DFT results

r2SCAN+U predicts that V4SrO10 (Cm, #8) has a B/G of 2.05, a longitudinal wave speed cL of 6.49 km/s, a sound velocity vT (shear mode) of 3.53 km/s, a mean sound speed of 3.94 km/s, a Debye temperature TD of 501 K and a κL,min of 1.4 W/mK. r2SCAN shifted to the HSE06 gap predicts that MnSiPO (Pmc2_1, #26) has a RI at 589 nm (along a) of 2.12, a refractive index at 589 nm for light polarized along b of 2.78 and a refractive index nc at 589 nm of 1.64. r2SCAN predicts that ScAuSrSe3 (Cmcm, #63) has an Au 5d electron count per atom (filled states) of 9.6, a gold 5d band centre (filled states only, valence band top at zero) of -4.17 eV, a Sc 3d electron count per atom (filled states) of 1.6, a Se 4p electron count per atom (filled states) of 4.9 and a selenium 4p band centre (filled states only, valence band top at zero) of -2.90 eV. HSE06 gives Sc2Ag3YS6 (C2/m, #12) a calculated direct band gap of 2.81 eV and a calculated band gap with SOC of 2.66 eV. r2SCAN shifted to the HSE06 gap gives NpCsO4 (P4/mmm, #123) a long-wavelength limit of the optical refractive index n∞ of 2.12, an electronic contribution to the dielectric constant of 4.50, a real refractive index (589 nm) of 2.27, a Δn(λ → ∞) of 0.176, a refractive-index anisotropy at 589 nm of 0.316 and an absorption threshold for vertical transitions at α = 1 μm⁻¹ of 3.13 eV. r2SCAN gives AlNi7P2 (I4/mmm, #139) an elastic constant C11 of 307 GPa, an elastic constant C12 of 148 GPa, an elastic constant C13 of 155 GPa, an elastic constant C33 of 301 GPa, an elastic constant C44 of 108 GPa and an elastic constant C66 of 83.2 GPa. r2SCAN predicts that BaEr2CuO5 (Er211) (Pnma, #62) has a non-4f contribution to the total magnetic moment of 0.00 μB per formula unit. r2SCAN predicts that Zn5CuTi2 (I4/mmm, #139) has an average QTAIM charge of Ti of 1.01 e, an average QTAIM charge of Cu of -0.23 e and an average QTAIM charge of Zn of -0.36 e. r2SCAN+U gives lukechangite Na3Ce2C4O12F a dE_g/dP of -6.4 meV/GPa, a calculated band-gap deformation potential dE_g/d ln V of 0.53 eV, a calculated slope of the minimum direct gap vs. ln(V/V0) of 0.53 eV, a d ln M/d ln V of 0.03 and a bulk modulus B of 82.9 GPa. r2SCAN predicts that Ga2Rh2Ba (I4/mmm, #139) has a principal EFG component Vzz at the Ga site of 3.15 ×10²¹ V/m², a Ga-site field-gradient asymmetry parameter of 0.00, a Ga NQCC (absolute value) of 13.0 MHz and a maximum gallium nuclear quadrupole resonance (NQR) frequency of 6.52 MHz. r2SCAN predicts that BiYBa2O6 (R-3, #148) has a dE_g/dP of 59.7 meV/GPa, a calculated band-gap deformation potential dE_g/d ln V of -7.58 eV, a calculated slope of the minimum direct gap vs. ln(V/V0) of -7.58 eV and a bulk modulus B of 127 GPa. r2SCAN shifted to the HSE06 gap gives Sc3Cu2KSe6 (C2/m, #12) a refractive index for 589 nm light polarised at an angle of 38° to the a-axis of 3.16, a refractive index at 589 nm for light polarized along b of 3.34 and a refractive index at 589 nm at 14° to the c axis of 3.30. r2SCAN predicts that Mn3Cr (P-4m2, #115) has a reflectivity for light of wavelength 450 nm of 49 %, a reflectivity for light of wavelength 550 nm of 49 %, a reflectivity for light of wavelength 633 nm of 48 % and a reflectivity for light of wavelength 650 nm of 49 %. r2SCAN+rVV10 shifted to the HSE06 gap gives ZnYCsCl6 (P312, #149) an absorption threshold for vertical transitions at α = 1 μm⁻¹ of 5.99 eV, a calculated onset–gap separation (E_onset − E_gap) of 0.13 eV, an absorption threshold for vertical transitions at α = 10 μm⁻¹ of 6.31 eV, an absorption coefficient at 589 nm from direct transitions of 0.00 per μm and a η_max of an ideal 0.5 μm thick solar cell (direct transitions only) of 0.0 %. r2SCAN gives InBi2Na3S6 (C2/m, #12) a mean atomic volume of 23 Å³/atom. r2SCAN gives ZnCu3 (Pmmn, #59) an average QTAIM charge of Cu of -0.08 e and an average QTAIM charge of Zn of 0.23 e.